Simulation summary

With DFT-PBEsol, we obtain for GdNbO4 (space group C2/c) (-1% uniaxial strain along [010]) a distance from gadolinium to the furthest atom in its first coordination sphere of 2.426 Å and a mean ε<sub>trans</sub> of 0.232 %.